DFT results

DFT-HSE06 predicts that Sb on P's site in zinc-blende InP [F-43m] has a stable dopant charge state q (the only one) of 0.00 e. r2SCAN+rVV10 gives one Ti atom on free-standing pristine monolayer 1T-TiS2 (where it lands) (remark: this method missed its lab check) a vertical distance from the sheet midplane of 2.33 Å. r2SCAN + harmonic transition-state theory predicts that Cl hopping between interstitial positions in titanium disilicide [Fddd] (at rest Cl takes a site of Si and pushes that atom out, with a the shortest axis and c the longest, in the fastest direction, along [001], under 1 bar of Cl2, as if the solution stayed dilute and no compound formed) (remark: not checked against measurements) has a log₁₀[Φ/(atoms m⁻¹ s⁻¹)] at 100 °C of -46.1, a log₁₀[Φ/(atoms m⁻¹ s⁻¹)] at 400 °C of -17.9 and a log₁₀[Φ/(atoms m⁻¹ s⁻¹)] at 800 °C of -4.8. ωB97M-V//ωB97X-D3(BJ) predicts that the gas-phase dissociation SiH3(OiPr)⁺ → SiH3 + OiPr⁺ (rearranged) (remark: not checked against measurements) has an E$_{diss}$ at 0 K of 0.64 eV. harmonic transition-state theory on r2SCAN+rVV10//rev-vdW-DF2 predicts that BBB* → B2* + B* on Ir(211) (remark: the same calculation in rev-vdW-DF2 missed its lab check on barriers; the saddle has no imaginary mode on a rigid slab; the surface itself rearranges; the barrier may be too low, as DFT didn't follow the whole path) has a base-10 logarithm of the forward reaction rate constant in s⁻¹ at 200 °C of 10.0, a base-10 logarithm of the forward reaction rate constant in s⁻¹ at 300 °C of 10.5, a base-10 logarithm of the forward reaction rate constant in s⁻¹ at 400 °C of 10.8 and a base-10 logarithm of the per-site reverse rate constant in s⁻¹ at 300 °C and unit coverages of 1.3. PW6B95-D3(BJ)//ωB97X-D3(BJ) gives the gas-phase reaction HfCpCl3 + B(OH)(OSiH3)2 → Hf(OB(OSiH3)2)Cl3 + CpH (second reactant: a molecular model of boron's hydroxyl; surface modeled: silica) (remark: not checked against measurements) a ΔH$_{rxn}$ at 298 K of 32.0 kJ mol⁻¹. HSE06 on r2SCAN geometries gives an O atom (bonded to 2 In and 1 Ga; 2.07 Å from the defect) at interstitial H (charge -1; as a hydroxyl; nearest metals Ga at 2.4 Å, In at 2.6 Å, Zn at 2.7 Å, In at 2.7 Å and In at 2.9 Å) in amorphous In-Ga-Zn oxide (In:Ga:Zn = 3:1:2) (remark: such values missed their lab check; a learned potential made the glass; metals trap two of the electrons, and in HSE06 such forms are almost never as stable as charge +1; includes a lasting rearrangement of the glass) a C_Q (e²qQ/h) of ¹⁷O of 5.11 MHz. optB88-vdW//rev-vdW-DF2 predicts that the reaction SiCl2N(C(CH3)(NCH(CH3)2))(CH(CH3)2)* → SiClN(C(CH3)(NCH(CH3)2))(CH(CH3)2)* + Cl* on Co/Si-terminated CoSi2(110) (remark: not checked against measurements) has a reaction energy at infinite separation of the adsorbed species of -0.20 eV. ωB97M-V//ωB97X-D3(BJ) predicts that the polar dissociation of an isolated VO$_2$F molecule to VOF⁺ and O⁻ by electron impact (remark: not checked against measurements; unsure, as CCSD(T) disagrees) has a thermodynamic threshold (T = 0 K) of 12.50 eV. PBE0-D3(BJ)//ωB97X-D3(BJ) predicts that the gas-phase dissociation AsMe2(NHMe) → AsMe2 + NHMe (remark: not checked against measurements) has a bond dissociation energy at 0 K of 2.55 eV. r2SCAN + Boltzmann transport with a constant relaxation time predicts that Zr$_7$P$_4$ [C2/m] (r2SCAN structure, axes b < c < a) (remark: this method missed its lab check on Hall coefficients for a constant mean free path; the mean Hall coefficient's sign depends on the scattering that is assumed; so anisotropic that a polycrystal's value can lie far from the mean) has a direction-averaged ordinary low-field Hall coefficient R$_H$ at 295 K (negative for electrons) of 4.40 ×10⁻¹⁰ m³/C. transition-state theory on ωB97M-V//r2SCAN+rVV10 predicts that the reaction O-H* + Hf(NO3)4 → O-Hf(NO3)3* + HNO3 on methyl-terminated amorphous SiO$_2$ with residual OH (2.8 Si-CH$_3$ and 1.4 OH per nm²), a model of SiOCH (1.45 nm² cell, gas at 10 Pa) (remark: r2SCAN+rVV10 missed its lab check on sticking probabilities; one patch of a glass that a learned potential made; other bonds change too; the product isn't quite the equation's; the saddle covers only an earlier part of the step; the slab may have a lower form) has a log10 of the site-normalized net reaction rate in s⁻¹ at 150 °C, with competing channels neglected of 3.8, a log10 of the site-normalized net reaction rate in s⁻¹ at 250 °C, with competing channels neglected of 2.8, a log10 of the site-normalized net reaction rate in s⁻¹ at 350 °C, with competing channels neglected of 1.9 and a log10 of the site-normalized net reaction rate in s⁻¹ at 450 °C, with competing channels neglected of 1.3.